crystal	system	method	energy relative to the parallel start [meV per Fe atom]
Fe-langasite Sr3Fe3Si2NbO14	spins up-up-down	HSE	-22.22